First-principles data

[LDA] Ca2OF2 in P-3m1 (remark: without LO-TO splitting): maximum zone-center phonon frequency (no LO-TO splitting) = 416 cm-1
[LDA] NbIrSi in F-43m (remark: without LO-TO splitting): maximum zone-center phonon frequency (no LO-TO splitting) = 292 cm-1